DFT results

With B3LYP-D4/C-PCM, we obtain for the second intermediate in the aqueous cleavage of the Ga-P bond of GaCl2(H2O)-PH2 (a cluster model of GaP) by HF (3 further explicit waters, etchant at 1 mol/L, a path on which the metal first binds the new group; at this point: with the bond whole and a new group other than water on the metal) a r(Ga–P_leaving) of 2.562 Å, a new-bond length d(Ga–F) of 1.860 Å and an angle of the new bond relative to the bond to the leaving group of 84 °.
Calculations on layered hexagonal (held flat) AlN with Sc on 37.5% of the cation sites (stress-free, one quasi-random Al30Sc18N48 cell) with HSE06 on r2SCAN+rVV10 geometries (remark: not checked against measurements) yield a valence band offset relative to the wurtzite phase (anion-aligned) of 1.32 eV and a CBO with respect to the wurtzite phase (anion-aligned, positive if higher than in wurtzite) of -0.55 eV.
With hybrid DFT (HSE06), we obtain for tetragonal (P42/nmc) ZrO2 with Ge on 12.5% of the cation sites, with the dopants clustered on neighbouring sites (stress-free, Zr28Ge4O64 cell) (remark: not checked against measurements) a mean high-frequency relative permittivity of 4.63.
With PBEsol + Boltzmann transport with electron-phonon scattering, we obtain for orthorhombic WB (c < a < b setting) (remark: the same calculation in r2SCAN missed its lab check) a ρ_a(295 K), phonon-limited of 15.9 μΩ·cm, a b-axis phonon-limited resistivity at 295 K of 12.1 μΩ·cm, an electrical resistivity due to phonon scattering at 295 K, current along c of 11.5 μΩ·cm, a phonon-limited electrical resistivity at 295 K from the direction-averaged conductivity of 12.9 μΩ·cm and an electron mean free path λ at 295 K, from the ρλ product and the phonon-limited resistivity of 5.42 nm.
With hybrid DFT (HSE06), we obtain for O vacancy in the vicinity of the a-InGa3Zn2O8/a-HfO2 interface (layer: amorphous InGa3Zn2O8, distance from interface 2: 1.7 Å, bonded atoms: 2 Ga + 1 In + 1 Zn) (remark: one site in one model) a total spin magnetic moment (q = 0) of 0.00 μ_B and a minimum gallium–gallium separation across the vacancy in the 0 charge state of 2.43 Å.
With r2SCAN+rVV10, we obtain for the initially bare AlN(10-10) surface at HBr coverage of 3.2 nm⁻² (cell area 0.93 nm²) (remark: from a provisional projection) a mean Br-Al ICOHP for added Br bonded to 1 Al of -6.47 eV and an average Br–Al ICOBI of added Br atoms coordinated to 1 Al of 0.83.
Calculations on the reaction Mo(PhEt)2* → Mo(PhEt)* + PhEt* on Mo(321) (PhEt: ethylbenzene) with rev-vdW-DF2 (remark: this method puts whole depositions too far uphill) yield a ΔE_rxn (species adsorbed separately) of -0.47 eV.
Calculations on the reaction RuO4 → RuO3* + O* at a full inhibitor layer of ethanol (bound by EtOH → C2H5O* + ½ H2; 6.7 per nm²) on clean TiN(100) surface (supercell area of 1.78 nm²) with r2SCAN+rVV10 (remark: not checked against measurements; a higher saddle may lie on the way; a surface atom is drawn up, over an unknown barrier; from a constrained structure, not a true saddle) yield an energy of the transition state with respect to the separated reactants of -3.44 eV and an E_TS(inhibited) − E_TS(uninhibited), each at its best site of 3.55 eV.
With r2SCAN on r2SCAN+rVV10 geometries, we obtain for a Ta atom (in C10H31N5Ta; bonded to 5 N, and to O of the surface) of reacted Ta(NMe2)5 (turned into C10H31N5Ta (with H from the slab, on Hf and O)) on hydroxylated m-HfO2(-111) with terminal and bridging OH coverages of 2.3 and 2.3 nm⁻² (adsorbed at an areal density of 0.76/nm²) (remark: other products may be lower) a Q_Bader of Ta (ground state) of 2.68 e, a net Bader charge of the core-ionized tantalum atom, core-hole charge included of 2.41 e and a Bader electron gain ΔN of the adsorbate in response to core ionization (overestimates the transferred charge) of 0.27.
With r2SCAN on rescaled PBEsol geometries, we obtain for a freestanding 1.22-nm-thick (111)-oriented thin film of CoAl in Pm-3m, no. 221 (thickness 15 atomic layers, two Al-terminated surfaces, T = 300 K, I ∥ [1-21]) (remark: not checked against measurements) a G_ball/W (ΔE_F = -0.2 eV) of 10.1 G₀/nm, a G_ball/W (ΔE_F = -0.1 eV) of 11.0 G₀/nm, a G_ball/W (ΔE_F = +0.1 eV) of 7.58 G₀/nm and a G_ball/W (ΔE_F = +0.2 eV) of 7.06 G₀/nm.
Calculations on H_i in a-In-Ga-Zn-O (In:Ga:Zn = 1:1:2) (E_F − E_CBM = 0, Δμ = 0 with respect to ½H2) with HISS (remark: a learned potential made the glass; not checked against measurements) yield a standard deviation over samples of the formation energy at the most stable site, charge +1 of 0.12 eV and a σ(E_f) across samples (lowest-energy site, q = -1, only the hydride for q = -1) of 0.23 eV.
Calculations on a pseudomorphic W overlayer on Ta(100) with DFT-PBEsol (remark: the same calculation in r2SCAN+rVV10 missed its lab check on wetting) yield a per-atom energy of deposited monolayer 1 relative to the unstrained bulk metal (negative if the film wets the substrate) of 0.67 eV, a layer 2 addition energy per atom, relative to the equilibrium bulk metal of 0.10 eV, a layer 3 addition energy per atom, relative to the equilibrium bulk metal of 0.24 eV, a first-monolayer wetting energy per unit area relative to the bulk metal (negative = wetting) of 0.99 J/m^2, a binding energy per atom of the first monolayer relative to free atoms (positive = bound) of 8.48 eV and an energy of the substrate-capped first monolayer relative to the uncapped overlayer, per film atom of -0.75 eV.
Calculations on dissociative electron capture by gaseous MoF2(OH) to give MoF(OH)⁻ and atomic fluorine with B2GP-PLYP-D3(BJ)//ωB97X-D3(BJ) (remark: not checked against measurements; a ground state's spin is unsure) yield a reaction threshold energy from thermochemistry at 0 K of 4.57 eV.
With r2SCAN+rVV10, we obtain for scandium-doped wurtzite GaN (16.7% of cation sites) ((0001) thin film under -1% biaxial strain, one quasirandom Ga40Sc8N48 supercell) (remark: not checked against measurements) a kt2 (electromechanical coupling) of 2.8 %.
Calculations on the reaction Sc(MeCp)* + H* → Sc* + MeCpH* on Al/Sc-terminated Al3Sc(111) (MeCpH: 1-methylcyclopentadiene) with RPBE//rev-vdW-DF2 (remark: this method puts whole depositions too far uphill) yield a ΔE_rxn (species adsorbed separately) of 2.47 eV.
With r2SCAN-D4//ωB97X-D3(BJ), we obtain for the gas-phase electron-impact dissociative ionization Fe(CO)2(NO) + e⁻ → CO⁺ + Fe(CO)(NO) + 2e⁻ (remark: not checked against measurements) a reaction threshold energy from thermochemistry at 0 K of 15.58 eV.
Calculations on Rh(CH2CHCH2)(CO)(ads) → Rh(CH2CHCH2)(ads) + CO(ads) on RhSi(011) with Si termination, MnP structure type, axes b < a < c with optB88-vdW//rev-vdW-DF2 (remark: this method puts whole depositions too far uphill) yield a ΔE_rxn (species adsorbed separately) of 0.44 eV.
With transition-state theory on optB88-vdW//r2SCAN+rVV10, we obtain for the reaction MoCp2H2 → MoH(C5H5)2* + H* (MoCp2H2 = bis(cyclopentadienyl)dihydridomolybdenum) at a full inhibitor layer of (dimethylamino)trimethylsilane (bound by SiMe3(NMe2) → SiC5H14N* + ½ H2; 2.0 per nm²) on bare W(110) (1.48 nm² cell, gas at 10 Pa) (remark: not checked against measurements; from a constrained structure, not a true saddle; the inhibitors move aside, over an unknown barrier; the top may be a constrained point on the way into the layer; with estimated vibrations) a lg(r_net / s⁻¹) per site, competing pathways excluded, T = 150 °C of -5.2, a lg(r_net / s⁻¹) per site, competing pathways excluded, T = 250 °C of -4.4 and a lg(r_net / s⁻¹) per site, competing pathways excluded, T = 350 °C of -3.9.
With PBE0-D3(BJ), we obtain for the gas-phase reaction Cu(NH2) → Cu + NH2 (remark: not checked against measurements) a ΔH_diss(298 K) of the bond of 239.7 kJ mol⁻¹ and a ΔrS(298 K, 1 bar) of 111 J/(mol K).
With r2SCAN on r2SCAN+rVV10 geometries, we obtain for an F atom (no bond to the surface; accepting 3 H bonds from N) of reacted ClF3 (split into ClF2 (with no bond to the surface) and F (on N)) on β-Si3N4(0001) with 6.0 NH2 and 6.0 NH per nm² (coverage 0.67 per nm²) (remark: other products may be lower) a Q_Bader of F (ground state) of -0.67 e, a net Bader charge of the core-ionized fluorine atom, core-hole charge included of 0.00 e and a Bader electron gain ΔN of the adsorbate in response to core ionization (overestimates the transferred charge) of 0.11.
With a collision-limit estimate on r2SCAN-D4//PBE0-D3(BJ), we obtain for the gas-phase reaction BH2(OtBu) → BH(OtBu) + H (remark: not checked against measurements) an upper limit of log10 k∞ (k∞ in s⁻¹) at 200 °C of -28.3, an upper limit of log10 k∞ (k∞ in s⁻¹) at 300 °C of -20.4 and an upper limit of log10 k∞ (k∞ in s⁻¹) at 400 °C of -14.8.
Calculations on YCp3 adsorbed on hydroxylated α-Al2O3(0001), with 15.3 bridging OH per nm² (molecular adsorption, coverage 0.73 nm⁻²) with r2SCAN+rVV10 yield a Bader net charge on the adsorbed molecule or its fragments of -0.01 e and a ΔE_vac on adsorption of 0.42 eV.
Calculations on the aqueous cleavage of the Si-Si bond of SiH(SiH3)2-SiH3 (a cluster model of silicon) by water (helped by NH3) (3 further explicit waters, etchant at 1 mol/L, associative path) with r2SCAN-D4/SMD//B3LYP-D4 (remark: this method missed its lab check) yield a ΔG of the reactant complex vs. separated reactants (25 °C) of 30.5 kJ mol⁻¹, a Gibbs free energy of the first transition state (Si-O bond formation) relative to the separated reactants at 25 °C of 77.4 kJ mol⁻¹, a Gibbs free energy of the first intermediate (adduct) relative to the separated reactants at 25 °C of 69.1 kJ mol⁻¹, a Gibbs energy change from the separated reactants to transition state 2 (Si–Si bond scission) at 25 °C of 99.3 kJ mol⁻¹, a free energy of intermediate 2, with the bond cleaved and a new group on the centre, relative to the isolated reactants at 25 °C of 81.9 kJ mol⁻¹ and a G_rel of the 3rd TS (H transfer, T = 25 °C, zero at separated reactants) of 76.0 kJ mol⁻¹.
Calculations on the reaction Si-CH3 + HCl → Si-Cl + CH4 of one molecule with one Si-CH3 bond in methylated silica glass (SiCOH) with three Si atoms per methyl group (simulation cell Si30C10O55H30) (for one representative 1.84 Å Si–C bond, attacked Si coordinated by 3 O and 1 C, leaving C by 3 H and 1 Si, at 107°, 113° and 114° to the breaking bond) with r2SCAN on r2SCAN+rVV10 geometries (remark: the same calculation in r2SCAN+rVV10 missed its lab check on reaction energies; the glass is a bond-switching model) yield a ΔE_r (free gas + empty glass → reacted glass + free gaseous byproduct, < 0 if favorable) of -1.02 eV.